Computed values

crystal, system, method, remark, initial-state Ga 1s binding-energy shift (relative to its element's mean in the defect-free film) [eV], initial-state Ga 1s binding-energy shift (relative to the same atom without the defect) [eV]
amorphous InGaZnO4 (a-InGaZnO4), "Ga atom (neighbours O at 1.88, 1.89, 1.95, 1.99 and 2.09 Å; nearest metal Zn at 3.08 Å; 2.48 Å from the defect) at interstitial H (charge +1; as a hydroxyl; nearest metals Ga at 2.4 Å, Ga at 2.5 Å, Zn at 2.7 Å, Ga at 3.0 Å and Ga at 3.1 Å)", r²SCAN, "not checked against measurements; a learned potential made the glass; without the cell's charged background, about 0.2 eV higher per unit of positive charge; with the core hole its sign may differ", 0.42, 0.46